β-K$_2$O$_4$S was studied in r2SCAN0 (remark: the highest of several in any direction), where its wavenumber of the LO mode at the zone centre equals 1244 cm-1.
double perovskite Cs2NaFeCl6 [Fm-3m] was studied in PBE (remark: the highest of several), where its wavenumber of the LO mode at the zone centre equals 263 cm-1.
perovskite KCuF3 [I4/mcm] was studied in BLYP (remark: the highest of several in any direction), where its wavenumber of the LO mode at the zone centre equals 475 cm-1.
Within B3LYP, cubic spinel Ga$_2$O$_4$Zn (remark: the highest of several) is found to have a wavenumber of the LO mode at the zone centre of 659 cm-1.
Within PBE, CdP$_2$Si [I$\bar{4}$2d] (remark: the highest of several in any direction) is found to have a wavenumber of the LO mode at the zone centre of 482 cm-1.
Bi2Mo2O9 [P21/c] was studied in revPBE+D3 (remark: D3 may have made this false; the highest of several in any direction), where its wavenumber of the LO mode at the zone centre equals 903 cm-1.
Within r2SCAN+D4, pyrope (Al$_2$Mg$_3$O$_{12}$Si$_3$) (remark: the highest of several) is found to have a wavenumber of the LO mode at the zone centre of 1064 cm-1.
Within r2SCANh, BiCu3S3 [P212121] (remark: the highest of several in any direction) is found to have a wavenumber of the LO mode at the zone centre of 345 cm-1.
matlockite-type BiIO was studied in BLYP (remark: it relaxed far from the starting structure; the highest of several in any direction), where its wavenumber of the LO mode at the zone centre equals 443 cm-1.
chalcopyrite AgGaS2 [I-42d] was studied in LDA (remark: the highest of several in any direction), where its wavenumber of the LO mode at the zone centre equals 390 cm-1.
Within BLYP, perovskite CoF$_3$K [Pm$\bar{3}$m] (remark: the highest of several) is found to have a wavenumber of the LO mode at the zone centre of 447 cm-1.
wurtzite ZnO [P63mc] was studied in r2SCAN+D4 (remark: the highest of several in any direction), where its wavenumber of the LO mode at the zone centre equals 573 cm-1. Measurements on it find a zone-centre LO phonon of 72 meV (hexagonal, 300 K).
Within rev-vdW-DF2, rock-salt EuTe (remark: the same as its TO mode, since it is a metal in this method) is found to have a wavenumber of the LO mode at the zone centre of 119 cm-1. Measurements on EuTe (phase not stated) find a zone-centre LO phonon of 145 cm⁻¹ (1.8 K, resonant Raman scattering).
Within B3LYP, Ba3V2O8 [R-3m] (remark: the highest of several in any direction) is found to have a wavenumber of the LO mode at the zone centre of 940 cm-1.
Within HSE06+D3, orthorhombic K$_3$S$_4$Sb (remark: the highest of several in any direction) is found to have a wavenumber of the LO mode at the zone centre of 405 cm-1.
Ag$_2$O$_4$W [Pnn2] was studied in RPBE (remark: the highest of several in any direction), where its wavenumber of the LO mode at the zone centre equals 856 cm-1.
Within r2SCAN+D4, NaCl-type LaS (remark: the same as its TO mode, since it is a metal in this method) is found to have a wavenumber of the LO mode at the zone centre of 262 cm-1.
scheelite-type O$_4$SrW was studied in LDA (remark: the highest of several in any direction), where its wavenumber of the LO mode at the zone centre equals 903 cm-1.
Within r²SCAN, kyawthuite (BiSbO4) [C2/c] (remark: the highest of several in any direction) is found to have a wavenumber of the LO mode at the zone centre of 750 cm-1.
Na$_2$O$_7$Ti$_3$ [P2$_1$/m] was studied in HSEsol (remark: the highest of several in any direction), where its wavenumber of the LO mode at the zone centre equals 995 cm-1.
Al$_5$O$_{12}$Y$_3$ garnet was studied in RPBE (remark: the highest of several), where its wavenumber of the LO mode at the zone centre equals 802 cm-1.
xenotime erbium(III) phosphate was studied in PBEsol (remark: the highest of several in any direction), where its wavenumber of the LO mode at the zone centre equals 1167 cm-1.
powellite (CaMoO$_4$) was studied in revPBE (remark: the highest of several in any direction), where its wavenumber of the LO mode at the zone centre equals 874 cm-1.
MnO$_4$W [P2/c] was studied in RPBE (remark: the highest of several in any direction), where its wavenumber of the LO mode at the zone centre equals 806 cm-1.
orthorhombic gadolinium ferrite was studied in revPBE+D3 (remark: the highest of several in any direction), where its wavenumber of the LO mode at the zone centre equals 555 cm-1.
franklinite (Fe$_2$O$_4$Zn) was studied in r²SCAN (remark: the highest of several; with HSE06's ε∞), where its wavenumber of the LO mode at the zone centre equals 656 cm-1.
corundum-type Mg4Ta2O9 [P-3c1] was studied in r2SCAN+rVV10 (remark: the highest of several in any direction), where its wavenumber of the LO mode at the zone centre equals 814 cm-1.
Within r2SCAN+D3, tarapacaite (CrK$_2$O$_4$) (remark: the highest of several in any direction) is found to have a wavenumber of the LO mode at the zone centre of 994 cm-1.
pyrochlore Hf$_2$La$_2$O$_7$ [Fd$\bar{3}$m] was studied in r2SCAN+rVV10 (remark: the highest of several), where its wavenumber of the LO mode at the zone centre equals 653 cm-1.
Within HSEsol, GeLi$_2$O$_3$ [Cmc2$_1$] (remark: the highest of several in any direction) is found to have a wavenumber of the LO mode at the zone centre of 927 cm-1.
portlandite CaH$_2$O$_2$ was studied in PBEsol (remark: the highest of several in any direction), where its wavenumber of the LO mode at the zone centre equals 3676 cm-1.
Within PBE0, Al$_2$MgO$_4$ spinel (remark: the highest of several) is found to have a wavenumber of the LO mode at the zone centre of 861 cm-1.